First-principles data

formula	space group	method	result
Sr₂Pb₂EuCu₃O₈	P4/mmm	DFT (r2SCAN)	abs(m_spin) on Eu (SOC) 6.02 Bohr magnetons
lanthanum nickel plutonium sulfide (LaNiPuS₄)	P2₁/m	DFT (r2SCAN)	abs(m_spin) on Ni (SOC) 0.77 Bohr magnetons; abs(m_spin) on Pu (SOC) 4.38 Bohr magnetons; total spin magnetization with SOC 3.60 μB per formula unit
Sr3U4N9	R3	DFT (r2SCAN)	V/N 16.4 Å^3/atom
niobium iron ruthenium arsenide (Nb₂FeRuAs₂)	Pm	DFT (r2SCAN)	pressure coefficient of the band gap dE_g/dP -4.6 meV/GPa; calculated volume deformation potential of the band gap a_V 0.92 eV; calculated volume deformation potential of the minimum direct band gap 0.92 eV; B 199 GPa
Sc-Co-Al compound ScCoAl	P6̄2m	DFT (r2SCAN)	average Bader volume of Sc 11.0 Å^3; average Bader volume of Co 24.4 Å^3; average Bader volume of Al 11.5 Å^3
magnesium hafnium niobium nitride (Mg₃Hf₂NbN₆)	C2/m	DFT (r2SCAN)	Fermi-level density of states g(E_F) in the presence of SOC 0.16 per eV per atom; cohesive energy per atom with spin-orbit coupling (SOC) 5.86 eV/atom
strontium platinum zinc antimonide (SrPt₄ZnSb)	R3̄	DFT (r2SCAN)	elastic constant C11 215 GPa; elastic constant C12 128 GPa; elastic constant C13 84.7 GPa; elastic constant C33 299 GPa; elastic constant C44 31.8 GPa; elastic constant C14 5.8 GPa
potassium cerium actinium oxide (K₃CeAc₂O₆)	C2/m	r²SCAN+U	distance to the convex hull 4 meV per atom; calculated density 5.75 g/cm3
Cr-Mn-Al compound CrMn₆Al₅	Cmmm	DFT (r2SCAN)	electric field gradient (EFG) V_zz at chromium nuclei -2.43 ×10²¹ V/m²; (V_xx − V_yy)/V_zz at the Cr site 0.29; modulus of the chromium nuclear quadrupole coupling e²Qq/h 8.83 MHz; max. NQR freq. (Cr) 4.48 MHz
Eu₂GeB₂O₈	Pbcn	DFT (r2SCAN)	electric field gradient (EFG) V_zz at germanium nuclei -5.34 ×10²¹ V/m²; (V_xx − V_yy)/V_zz at the Ge site 0.31; modulus of the germanium nuclear quadrupole coupling e²Qq/h 25.3 MHz; max. NQR freq. (Ge) 4.18 MHz; electric field gradient (EFG) V_zz at boron nuclei -0.52 ×10²¹ V/m²; (V_xx − V_yy)/V_zz at the B site 0.40
cobalt indium bromide (Co₂InBr₈)	C2/m	hybrid DFT (HSE06)	maximum absolute local magnetic moment on Co (atomic-sphere integration) 2.63 Bohr magnetons; maximum absolute local magnetic moment on Br (atomic-sphere integration) 0.21 Bohr magnetons
iron tin germanide (Fe₃Sn₂Ge)	P6/mmm	DFT (r2SCAN)	Fermi-level density of states g(E_F) in the presence of SOC 0.44 per eV per atom
Ca₆AuN₃Br₂	P3̄m1	DFT (r2SCAN)	average partial charge on calcium by Bader partitioning 1.43 e; average partial charge on gold by Bader partitioning -0.86 e; average partial charge on nitrogen by Bader partitioning -2.02 e; average partial charge on bromine by Bader partitioning -0.84 e
CrNi6Ga	P4/mmm	DFT (r2SCAN)	electric field gradient (EFG) V_zz at chromium nuclei 1.17 ×10²¹ V/m²; (V_xx − V_yy)/V_zz at the Cr site 0.00; modulus of the chromium nuclear quadrupole coupling e²Qq/h 4.25 MHz; max. NQR freq. (Cr) 2.13 MHz; electric field gradient (EFG) V_zz at gallium nuclei 0.12 ×10²¹ V/m²; (V_xx − V_yy)/V_zz at the Ga site 0.00
Ca-La-Co-Ga compound Ca₂LaCo₄Ga₂	C2/m	DFT (r2SCAN)	ħω_p 2.97 eV; r.m.s. Fermi speed 3.53 ×10⁵ m/s; ρλ 23.3 ×10⁻¹⁶ Ω m²; lowest free-carrier plasma energy 1.93 eV; ω_p,max 3.97 eV; best-axis ρλ 14.3 ×10⁻¹⁶ Ω m²
LaAg₂SbSe₄	Imma	r²SCAN + SOC	magnitude of the valence-band spin splitting 0.00 meV; linear spin-splitting coefficient for holes 0.00 eV Å; spin-orbit-induced spin splitting in the conduction band 0.00 meV; conduction-band spin-splitting constant α 0.00 eV Å